zinc selenate (ZnSeO4) (F-43m) by DFT (PBEsol) -> lowest q = 0 optical phonon frequency ν_opt (minus sign if imaginary) -354.9 cm^-1
SnGeS2Te2 (Pm), under 3 GPa pressure by PBE+D3(BJ) (remark: doubtful) -> lattice parameter along the a axis 6.012 Å, b-axis lattice constant 3.628 Å, unit-cell edge length c 6.259 Å, average nearest-neighbour interatomic distance 2.623 Å, minimum distance from S to its nearest neighbors 2.398 Å
Ni2Cu3 (C2/m), ε_biax = +1.2% in the (001) plane by DFT (PBE) -> distance from Cu to its farthest first-shell neighbor 2.566 Å, out-of-plane strain normal to (001) -1.289 %
In2TeS (Fmmm), ε_biax = +2% in the (100) plane by PET-MAD-S 1.6 (machine-learned potential) -> volume per atom 30.9 Å3/atom